At the PET-OMat-S (machine-learned potential) level, Ru₂YP₂ (space group #139) (remark: without LO-TO splitting) shows an ω_max(Γ) of 410 cm-1.
According to PBE+D3(BJ), MoWSe₂Te₂ (space group #156) ((0001) plane strained biaxially by +2.25%, remaining dimensions unchanged) (remark: without LO-TO splitting) has an ω_max(Γ) of 313 cm-1.